When [Co(C10H12N2O8)(OH)]³⁻(aq) (distorted octahedral, quartet, ligand bound by 2 amine N and 3 carboxyl O; ligand, in any protonation state: ethylenediaminetetraacetate) is calculated with B3LYP-D4/C-PCM with no outer waters, the shortest cobalt–carboxyl oxygen bond length is 2.137 Å, the longest Co–O(carboxyl) bond length is 2.216 Å, the d_min(Co–Namine) is 2.234 Å, the longest Co–N(amine) bond length is 2.250 Å and the length of the Co–O(H) bond is 1.986 Å.